r2SCAN predicts that Mn at the Cu/TiN coincidence phase boundary with (111) planes facing each other and Ti-terminated TiN (solute at an Cu site, 1.1 Å from the interface plane, 0.66 nm² of interface per solute atom, matching 4:3 surface unit cells, rotated 30°, TiN at -2.4% and -2.4% strain) (remark: not checked against measurements; an idealized interface, with no sites tried inside the TiN) has an energy of the segregated solute minus that of the solute on a substitutional site in bulk Cu of 0.07 eV. r2SCAN predicts that Mn at the Σ27(115)[1-10] STGB in fcc Cu (substitutional at the most compressed Cu site, one solute per 1.00 nm²) (remark: this method missed its lab check) has an energy of the segregated solute minus that of the solute on a substitutional site in bulk Cu of 0.18 eV. RPBE predicts that Co at the Cu(111)/TaN(0001) coincidence interface with Ta-terminated WC-type TaN (interfacial solute density of one atom per 0.66 nm², 4:3 surface cells in coincidence at 30°, TaN side strained by -0.6% and -0.6%) (remark: not checked against measurements; an idealized interface, with no sites tried inside the TaN) has a solute binding energy at the most stable site relative to a substitutional site in bulk Cu, negative if bound of -0.50 eV.